{"compound": "hexagonal La2O3", "system": "under uniaxial strain of +1.5% in the [1-100] direction, other dimensions fixed", "method": "DFT (PBEsol)", "mean distance to the nearest neighbour [Å]": 2.430, "shortest distance from O to its first shell of neighbours [Å]": 2.362, "longest distance from O to its first shell of neighbours [Å]": 2.738}